Calculations on gaseous MoCl3(NCMe) (name: (acetonitrile)trichloromolybdenum) with G0W0@ωB97X-D3(BJ)//ωB97X-D3(BJ) (remark: not checked against measurements) yield a binding energy of occupied level 13 (counted from the highest, with levels of like energy grouped) of 16.7 eV, a binding energy of occupied level 14 (counted from the highest, with levels of like energy grouped) of 17.5 eV, a binding energy of occupied level 15 (counted from the highest, with levels of like energy grouped) of 18.9 eV, a binding energy of occupied level 16 (counted from the highest, with levels of like energy grouped) of 23.7 eV, a binding energy of occupied level 17 (counted from the highest, with levels of like energy grouped) of 24.0 eV and a binding energy of occupied level 18 (counted from the highest, with levels of like energy grouped) of 26.4 eV.
Calculations on gaseous InMe(O2CH) (name: (formato)(methyl)indium) with G0W0@ωB97X-D3(BJ)//ωB97X-D3(BJ) (remark: not checked against measurements) yield a binding energy of occupied level 13 (counted from the highest, with levels of like energy grouped) of 24.2 eV, a binding energy of occupied level 14 (counted from the highest, with levels of like energy grouped) of 24.6 eV, a binding energy of occupied level 15 (counted from the highest, with levels of like energy grouped) of 24.7 eV, a binding energy of occupied level 16 (counted from the highest, with levels of like energy grouped) of 30.3 eV and a binding energy of occupied level 17 (counted from the highest, with levels of like energy grouped) of 33.3 eV.
With G0W0@ωB97X-D3(BJ)//ωB97X-D3(BJ), we obtain for gaseous CrF5 (name: chromium pentafluoride) (remark: not checked against measurements) a binding energy of occupied level 13 (counted from the highest, with levels of like energy grouped) of 36.5 eV, a binding energy of occupied level 14 (counted from the highest, with levels of like energy grouped) of 37.7 eV and a binding energy of occupied level 15 (counted from the highest, with levels of like energy grouped) of 38.4 eV.
Calculations on gaseous Cr(C2H4)(CO)4 (name: tetracarbonyl(ethylene)chromium) with G0W0@ωB97X-D3(BJ)//ωB97X-D3(BJ) (remark: not checked against measurements) yield a binding energy of occupied level 13 (counted from the highest, with levels of like energy grouped) of 16.6 eV, a binding energy of occupied level 14 (counted from the highest, with levels of like energy grouped) of 18.5 eV, a binding energy of occupied level 15 (counted from the highest, with levels of like energy grouped) of 19.2 eV, a binding energy of occupied level 16 (counted from the highest, with levels of like energy grouped) of 20.2 eV, a binding energy of occupied level 17 (counted from the highest, with levels of like energy grouped) of 24.9 eV and a binding energy of occupied level 18 (counted from the highest, with levels of like energy grouped) of 34.3 eV.
Calculations on gaseous Fe(C2H4)(CO)3 (name: tricarbonyl(ethylene)iron) with G0W0@ωB97X-D3(BJ)//ωB97X-D3(BJ) (remark: not checked against measurements; a ground state's spin is unsure) yield a binding energy of occupied level 13 (counted from the highest, with levels of like energy grouped) of 14.7 eV, a binding energy of occupied level 14 (counted from the highest, with levels of like energy grouped) of 15.1 eV, a binding energy of occupied level 15 (counted from the highest, with levels of like energy grouped) of 15.1 eV, a binding energy of occupied level 16 (counted from the highest, with levels of like energy grouped) of 15.5 eV, a binding energy of occupied level 17 (counted from the highest, with levels of like energy grouped) of 15.5 eV and a binding energy of occupied level 18 (counted from the highest, with levels of like energy grouped) of 15.8 eV.
Calculations on gaseous Ru(CO)2(NH3) (name: amminedicarbonylruthenium) with G0W0@ωB97X-D3(BJ)//ωB97X-D3(BJ) (remark: not checked against measurements) yield a binding energy of occupied level 13 (counted from the highest, with levels of like energy grouped) of 33.2 eV.
With G0W0@ωB97X-D3(BJ)//ωB97X-D3(BJ), we obtain for gaseous MnH(CO)3 (name: tricarbonylhydridomanganese) (remark: not checked against measurements; a ground state's spin is unsure) a binding energy of occupied level 13 (counted from the highest, with levels of like energy grouped) of 18.9 eV, a binding energy of occupied level 14 (counted from the highest, with levels of like energy grouped) of 19.8 eV, a binding energy of occupied level 15 (counted from the highest, with levels of like energy grouped) of 34.7 eV and a binding energy of occupied level 16 (counted from the highest, with levels of like energy grouped) of 35.6 eV.
With G0W0@ωB97X-D3(BJ)//ωB97X-D3(BJ), we obtain for gaseous Rh(NH2)2 (name: diamidorhodium) (remark: not checked against measurements) a binding energy of occupied level 13 (counted from the highest, with levels of like energy grouped) of 16.2 eV and a binding energy of occupied level 14 (counted from the highest, with levels of like energy grouped) of 25.9 eV.
With G0W0@ωB97X-D3(BJ)//ωB97X-D3(BJ), we obtain for gaseous Cu(acac)(py) (name: (acetylacetonato)(pyridine)copper) (remark: not checked against measurements) a binding energy of occupied level 13 (counted from the highest, with levels of like energy grouped) of 13.0 eV, a binding energy of occupied level 14 (counted from the highest, with levels of like energy grouped) of 13.6 eV, a binding energy of occupied level 15 (counted from the highest, with levels of like energy grouped) of 13.6 eV, a binding energy of occupied level 16 (counted from the highest, with levels of like energy grouped) of 13.8 eV, a binding energy of occupied level 17 (counted from the highest, with levels of like energy grouped) of 14.4 eV and a binding energy of occupied level 18 (counted from the highest, with levels of like energy grouped) of 15.2 eV.
With G0W0@ωB97X-D3(BJ)//ωB97X-D3(BJ), we obtain for gaseous Zr(NEtMe)4 (name: tetrakis(ethylmethylamido)zirconium (TEMAZ)) (remark: not checked against measurements) a binding energy of occupied level 13 (counted from the highest, with levels of like energy grouped) of 14.4 eV, a binding energy of occupied level 14 (counted from the highest, with levels of like energy grouped) of 14.8 eV, a binding energy of occupied level 15 (counted from the highest, with levels of like energy grouped) of 15.2 eV, a binding energy of occupied level 16 (counted from the highest, with levels of like energy grouped) of 15.7 eV, a binding energy of occupied level 17 (counted from the highest, with levels of like energy grouped) of 16.0 eV and a binding energy of occupied level 18 (counted from the highest, with levels of like energy grouped) of 18.9 eV.
Calculations on gaseous PtOF2 (name: difluorooxoplatinum) with G0W0@ωB97X-D3(BJ)//ωB97X-D3(BJ) (remark: not checked against measurements) yield a binding energy of occupied level 13 (counted from the highest, with levels of like energy grouped) of 16.7 eV, a binding energy of occupied level 14 (counted from the highest, with levels of like energy grouped) of 17.4 eV, a binding energy of occupied level 15 (counted from the highest, with levels of like energy grouped) of 17.4 eV, a binding energy of occupied level 16 (counted from the highest, with levels of like energy grouped) of 18.0 eV, a binding energy of occupied level 17 (counted from the highest, with levels of like energy grouped) of 18.1 eV and a binding energy of occupied level 18 (counted from the highest, with levels of like energy grouped) of 30.3 eV.
Calculations on gaseous IrCp(C2Me2)(CO) (name: (2-butyne)(carbonyl)(cyclopentadienyl)iridium) with G0W0@ωB97X-D3(BJ)//ωB97X-D3(BJ) (remark: not checked against measurements) yield a binding energy of occupied level 13 (counted from the highest, with levels of like energy grouped) of 14.6 eV, a binding energy of occupied level 14 (counted from the highest, with levels of like energy grouped) of 14.8 eV, a binding energy of occupied level 15 (counted from the highest, with levels of like energy grouped) of 14.9 eV, a binding energy of occupied level 16 (counted from the highest, with levels of like energy grouped) of 15.6 eV, a binding energy of occupied level 17 (counted from the highest, with levels of like energy grouped) of 16.0 eV and a binding energy of occupied level 18 (counted from the highest, with levels of like energy grouped) of 17.8 eV.